| Crystal | Symmetry | Case | Method | Remark | Result |
|---|---|---|---|---|---|
| NbRh | P2/m, no. 10 | Cu-on-Rh substitution (Cu_Rh) (site 2 of 2), on 1 of 12 sublattice sites | rev-vdW-DF2 | - | average DOS within approximately ±0.4 eV of the Fermi level 0.914 states/eV per atom |
| TiAgAl2 | P4/mmm, no. 123 | neutral Ti vacancy defect (v_Ti), 32 atoms per supercell | PBEsol | - | average DOS within approximately ±0.4 eV of the Fermi level 0.504 states/eV per atom |
| Ba2MgAsSb | - | (100) film, about 10 Å thick (on the ordered crystal's own axes), with Sr for the outermost Ba | HSE12s | - | conduction band minimum below the vacuum level 2.70 eV |
| ordered MoSe1.25Te0.75 | Pm, no. 6 | neutral Te vacancy defect (v_Te) (site 2 of 3), 24 atoms per supercell | HSE06 | - | calculated largest energy gap near the Fermi level 0.559 eV; calculated highest occupied to lowest unoccupied eigenvalue gap 0.559 eV |
| Co7Pt6 (10-11) surface | R-3m, no. 166 | film thickness 8.1 Å | MEAM (force field) | - | surface energy per unit area 1.04 J m⁻² |
| matlockite-type calcium hydride chloride | - | Se-on-Cl substitution (Se_Cl), on 1 of 16 sublattice sites | r2SCAN+D3(BJ)-ATM | - | energy of substitution 3.17 eV |
| CoPt3 | Pmmm, no. 47 | Zn-on-Pt substitution (Zn_Pt) (next to 4 Co and 8 Pt), 8.33% Zn-doped | r2SCAN | - | average DOS within approximately ±0.4 eV of the Fermi level 0.860 states/eV per atom; spin polarisation in the vicinity of the Fermi level -33.93 %; total spin moment m_s of the cell 11.78 Bohr magnetons; maximum site-projected spin moment 2.248 Bohr magnetons |
| Ag3In | Pmmn, no. 59 | - | r2SCAN | - | formation energy -0.05 eV/atom |
| SrLaSi4 (100) surface | I-4m2, no. 119 | film thickness 6.6 Å | MS-PBEl | - | calculated energy band gap 0.00 eV |
| CaCuW2O8 | P-1, no. 2 | - | PBEsol | - | maximum site-projected spin moment 0.597 Bohr magnetons |
| ordered Sn0.1875Ge0.6875Si0.125 | P3m1, no. 156 | neutral Ge vacancy defect (v_Ge) (site 6 of 11), 48 atoms per supercell | r2SCAN | - | mean radial shift ⟨Δr⟩ of the defect's first neighbours (negative if inward) -0.516 Å; maximum host-atom displacement 2.106 Å |
| Mg4La2PdAu | Amm2 | Ni substituting for Au, 1 in 4 | AM05 | doubtful: it includes the strain energy of another functional's geometry | energy of substitution 1.10 eV |
| ScCu2Zn10 | P-1, no. 2 | neutral Cu vacancy defect (v_Cu), 26 atoms per supercell | r2SCAN | - | average DOS within approximately ±0.4 eV of the Fermi level 0.358 states/eV per atom |
| Ta3Ru4Cu | Pmmm, no. 47 | neutral Ru vacancy defect (v_Ru) (next to 2 Cu, 6 Ru and 6 Ta), 32 atoms per supercell | BEEF-vdW | - | average DOS within approximately ±0.4 eV of the Fermi level 0.487 states/eV per atom |
| Ge5Si2C | Cmm2, no. 35 | As-on-C substitution (As_C), on 1 of 4 sublattice sites | HSE06 | - | average DOS within approximately ±0.4 eV of the Fermi level 0.143 states/eV per atom |
| Sr2Ag (001) surface | Pnma, no. 62 | film thickness 11.1 Å | HISS | - | calculated energy band gap 0.00 eV |
| HfNi2As2 | P-3m1 | - | r2SCAN | - | length of lattice vector a 3.935 Å; c lattice constant 5.897 Å; ρ 9.360 g/cm3; avg. NN distance r_NN 2.390 Å; shortest interatomic distance 2.292 Å |
| wurtz-stannite Ag2ZnSiS4 | - | - | HSE06 | - | cell volume per atom 21.1 Å³/atom |
| In3Te | P4/mmm, no. 123 | - | PBEsol | - | cell volume per atom 27.3 Å³/atom |
| ordered Sn0.25Ge0.75 | R3m, no. 160 | - | LDA | - | cell volume per atom 25.6 Å³/atom |
| Hf2Ti2Al3 | Cmmm | Sc substituting for Hf, 1 in 8 | r2SCAN | - | average DOS within approximately ±0.4 eV of the Fermi level 0.599 states/eV per atom |
| ThNiSi (110) surface | I4_1md, no. 109 | film thickness 5.7 Å | PBEsol | - | average DOS within approximately ±0.2 eV of the Fermi level 0.936 states/eV per atom |
| InSbS2Se | P2_1/m, no. 11 | 2D form, 2 ML | rVV10 | - | conduction band minimum below the vacuum level 4.55 eV |
| HfCo2Ga5 (100) surface | I4/mmm, no. 139 | film thickness 3.9 Å | PBEsol | - | average DOS within approximately ±0.2 eV of the Fermi level 1.029 states/eV per atom; spin polarisation in the vicinity of the Fermi level -38.82 %; maximum site-projected spin moment 0.944 Bohr magnetons |